Simulation summary

compound  space group  system  theory  result
monoclinic germania  C2/c  temperature: 300  Boltzmann equation in r2SCAN  r2SCAN average phonon linewidth-to-frequency ratio at 300 K 8.8 %
Na3Li(N3)4  P422  -  r²SCAN  total magnetic moment per atom 0.0 μ_B/atom
monoclinic PtSe6V2  C2/m  -  r2SCAN+rVV10  ρ_calc 7.01 g cm⁻³; energy above the convex hull of competing phases 89 meV/atom; atomisation energy per atom 4.21 eV per atom; DOS(E_F) 0.21 per eV per atom
NaAgZn4Sc2O8  R-3m  -  GGA-PBEsol  ρ_calc 5.20 g cm⁻³; energy above the convex hull of competing phases 10 meV/atom